{"formula": "clean (110) surface of tungsten", "case": "surface W atom (bonded to H and 10 W; level with the adsorbate-free surface's top heavy atom; one of 3 alike) beside adsorbed atomic H, adsorbed at an areal density of 0.88/nm²", "xc": "RPBE ΔSCF on r²SCAN+rVV10 geometries", "remark": "its lab check passed, but had no case like this", "W 4f7/2 core-electron binding energy (CEBE) from EF on a scale anchored to one measured line [eV]": 31.23, "binding energy offset of the tungsten 4f7/2 photoemission peak from the substrate's own peak [eV]": -0.16}